First-principles data

According to HISS, H_i point defect near the interface of a-Al2O3 on a-InGaZnO4 (0.1 Å from interface 2 in a-Al2O3, bonded to 1 O for q = +1 and to 1 Ga for q = -1) (remark: one site in one model; shallow levels aren't counted; its depth differs with its charge) has a thermodynamically stable charge state for all Fermi levels in the gap of amorphous InGaZnO4 of 1 e.